[DFT (r2SCAN)] lanthanum iron boride (LaFe2B6) (Immm): largest local spin moment inside an integration sphere = 1.79 μB
[r2SCAN+rVV10] NpNTe (P4/nmm): E_form = -1.34 eV/atom
[r2SCAN+U] CuMnSbO6 (P4_2nm): CBM effective mass = 3.40 m₀
[DFT (r2SCAN)] lanthanum iridium germanide (La6IrGe2) (P-62m): density of electronic states at ε_F = 1.24 per eV per atom
[DFT (r2SCAN)] tantalum iron silicide (TaFeSi) (Pnma): T_N = 580 K, T_MF = 901 K, θ_CW = 351 K, bandwidth of the spin-wave dispersion = 360 meV, maximum magnon propagation speed = 45 km/s
[DFT (r2SCAN)] Hf-Cu-Al compound Hf2CuAl3 (Cm): interband contribution to ε_2 at 0.5 eV = 51, interband contribution to ε_2 at 0.75 eV = 36, interband contribution to ε_2 at 1 eV = 30, interband contribution to ε_2 at 1.25 eV = 23, interband contribution to ε_2 at 1.5 eV = 20, interband contribution to ε_2 at 2 eV = 19
[DFT (r2SCAN)] Ca-Ga-Al compound Ca2Ga7Al (P-4m2): unscreened intraband plasma energy = 4.75 eV, smallest eigenvalue of the unscreened plasma frequency tensor = 2.62 eV, lowest-energy plasmon = 13.44 eV, solar absorptance at zero transmittance = 39 %, visible light transmission (VLT) through a 10 nm film = 13 %, energy width ΔE of the hyperbolic window = 0.25 eV
[DFT (r2SCAN)] Y-Cu-Sn compound YCu2Sn2 (P4/nmm), 119Sn Mössbauer spectrum: mean IS (vs. CaSnO3 or SnO2) = 1.76 mm/s